TlTaO₂I₂ (Amm2, no. 38) was studied in r2SCAN+rVV10, where its ρ equals 7.34 g/cm^3 and its cohesive energy Ec equals 4.90 eV/atom.
Zr₂MoRu (Fm3̄m, no. 225) was studied in LDA, where its ρ equals 9.29 g/cm^3 and its DOS(EF) equals 0.95 per eV per atom.
Within r2SCAN, LiPtTe (P63mc) is found to have a ρ of 9.35 g/cm^3, a cohesive energy Ec of 3.78 eV/atom and a DOS(EF) of 0.517 per eV per atom.
Within r2SCAN+rVV10, ZrSiSe₄ (Cmc2₁, no. 36) is found to have a ρ of 5.04 g/cm^3 and a cohesive energy Ec of 4.52 eV/atom.
Within r2SCAN, GdGeSbO₆ (P312, no. 149) is found to have a ρ of 6.64 g/cm^3, a decomposition energy ΔEd (compound minus competing phases) of -14 meV atom⁻¹ and a cohesive energy Ec of 5.39 eV/atom.
Y₂Ru₂Te (P6₃/mmc, no. 194) was studied in r2SCAN, where its ρ equals 6.89 g/cm^3, its decomposition energy ΔEd (compound minus competing phases) equals 60 meV atom⁻¹, its cohesive energy Ec equals 5.39 eV/atom and its DOS(EF) equals 0.57 per eV per atom.
Within r2SCAN, PrHF₂ (I4/mmm, no. 139) is found to have a ρ of 6.40 g/cm^3.
Within r2SCAN, NaScF4 (P4/nbm) is found to have a ρ of 3.45 g/cm^3 and a cohesive energy Ec of 5.25 eV/atom.
Within r2SCAN+D4, AlSi₃C₃N (C222₁, no. 20) is found to have a ρ of 3.25 g/cm^3 and a decomposition energy ΔEd (compound minus competing phases) of 79 meV atom⁻¹.
Within r2SCAN, Li₂AuP (P6₃/mmc, no. 194) is found to have a ρ of 6.57 g/cm^3, a decomposition energy ΔEd (compound minus competing phases) of 16 meV atom⁻¹, a cohesive energy Ec of 3.14 eV/atom and a DOS(EF) of 0.07 per eV per atom.
Pb₂MgF₆ (Aea2, no. 41) was studied in r2SCAN, where its ρ equals 7.41 g/cm^3, its decomposition energy ΔEd (compound minus competing phases) equals -4 meV atom⁻¹ and its cohesive energy Ec equals 4.39 eV/atom.
Within r2SCAN, Cs₂Cd₂W₃O₁₂ (R3, no. 146) is found to have a ρ of 4.32 g/cm^3, a decomposition energy ΔEd (compound minus competing phases) of 112 meV atom⁻¹ and a cohesive energy Ec of 5.31 eV/atom.
Y2Rh3Ga (R-3m) was studied in r2SCAN, where its ρ equals 8.68 g/cm^3, its decomposition energy ΔEd (compound minus competing phases) equals -17 meV atom⁻¹, its cohesive energy Ec equals 5.47 eV/atom and its DOS(EF) equals 0.45 per eV per atom.
When TiO(SO4) (phase not stated) is measured, the density is 2.96 g/cm³. TiO(SO₄) (P2₁/c, no. 14) was studied in r2SCAN+rVV10, where its ρ equals 3.24 g/cm^3, its decomposition energy ΔEd (compound minus competing phases) equals 23 meV atom⁻¹ and its cohesive energy Ec equals 5.42 eV/atom.
Within r2SCAN+D4, LiSc(CN₂)₂ (P2/m, no. 10) is found to have a ρ of 2.45 g/cm^3 and a decomposition energy ΔEd (compound minus competing phases) of 17 meV atom⁻¹.
MgHgIn (Pmma, no. 51) was studied in r2SCAN, where its ρ equals 8.16 g/cm^3, its cohesive energy Ec equals 1.65 eV/atom and its DOS(EF) equals 0.36 per eV per atom.
Li₆O₂(O₂) (P3₁, no. 144) was studied in r2SCAN, where its ρ equals 2.03 g/cm^3 and its cohesive energy Ec equals 3.80 eV/atom.
Within r2SCAN, SrPdP (P6₃/mmc, no. 194) is found to have a ρ of 5.65 g/cm^3, a decomposition energy ΔEd (compound minus competing phases) of -50 meV atom⁻¹, a cohesive energy Ec of 4.21 eV/atom and a DOS(EF) of 0.46 per eV per atom.
Within r2SCAN+rVV10, ilmenite-type AgSbO₃ is found to have a ρ of 6.78 g/cm^3, a decomposition energy ΔEd (compound minus competing phases) of 21 meV atom⁻¹ and a cohesive energy Ec of 4.08 eV/atom.
Within r2SCAN, LiYSeCl2 (Cmcm) is found to have a ρ of 3.70 g/cm^3, a decomposition energy ΔEd (compound minus competing phases) of 118 meV atom⁻¹ and a cohesive energy Ec of 4.31 eV/atom.
Within r2SCAN, TlScO₂ (Pmn2₁, no. 31) is found to have a ρ of 7.06 g/cm^3 and a cohesive energy Ec of 5.58 eV/atom.
TlAsSe2 (R-3m) was studied in r2SCAN+rVV10, where its ρ equals 7.18 g/cm^3, its decomposition energy ΔEd (compound minus competing phases) equals 42 meV atom⁻¹ and its cohesive energy Ec equals 2.95 eV/atom.
Ag₂AsOF₅ (Imm2, no. 44) was studied in r2SCAN+rVV10, where its ρ equals 4.47 g/cm^3, its decomposition energy ΔEd (compound minus competing phases) equals 86 meV atom⁻¹ and its cohesive energy Ec equals 3.47 eV/atom.
Within r2SCAN+rVV10, Lu2PClF (P-3m1) is found to have a ρ of 7.42 g/cm^3, a decomposition energy ΔEd (compound minus competing phases) of 84 meV atom⁻¹, a cohesive energy Ec of 5.55 eV/atom and a DOS(EF) of 0.25 per eV per atom.
BaPdAs (P2₁3, no. 198) was studied in r2SCAN+rVV10, where its ρ equals 6.88 g/cm^3, its decomposition energy ΔEd (compound minus competing phases) equals -34 meV atom⁻¹, its cohesive energy Ec equals 4.31 eV/atom and its DOS(EF) equals 0.29 per eV per atom.
Within r2SCAN, Li₃ScBr₆ (C2/m, no. 12) is found to have a ρ of 3.61 g/cm^3, a decomposition energy ΔEd (compound minus competing phases) of 8 meV atom⁻¹ and a cohesive energy Ec of 3.50 eV/atom.
Na₂MgGeO₄ (C222₁, no. 20) was studied in r2SCAN, where its ρ equals 3.16 g/cm^3, its decomposition energy ΔEd (compound minus competing phases) equals 8 meV atom⁻¹ and its cohesive energy Ec equals 4.59 eV/atom.
Within r2SCAN, Th₃RuAl₃Si₂ (P6̄2m, no. 189) is found to have a ρ of 8.16 g/cm^3, a decomposition energy ΔEd (compound minus competing phases) of 27 meV atom⁻¹, a cohesive energy Ec of 5.59 eV/atom and a DOS(EF) of 0.52 per eV per atom.
Pb₄HgTe₅ (P3m1, no. 156) was studied in r2SCAN+rVV10, where its ρ equals 7.96 g/cm^3, its decomposition energy ΔEd (compound minus competing phases) equals 25 meV atom⁻¹ and its cohesive energy Ec equals 2.97 eV/atom.
NbFeB₃ (Cmcm, no. 63) was studied in PBEsol, where its ρ equals 7.01 g/cm^3 and its DOS(EF) equals 0.35 per eV per atom.
Within r2SCAN, SrYNi₂P₂ (P6₃/mmc, no. 194) is found to have a ρ of 5.37 g/cm^3, a decomposition energy ΔEd (compound minus competing phases) of 18 meV atom⁻¹, a cohesive energy Ec of 4.82 eV/atom and a DOS(EF) of 0.35 per eV per atom.
Within r2SCAN, MgIr₆ (R3̄, no. 148) is found to have a ρ of 19.39 g/cm^3, a decomposition energy ΔEd (compound minus competing phases) of 74 meV atom⁻¹, a cohesive energy Ec of 6.45 eV/atom and a DOS(EF) of 0.80 per eV per atom.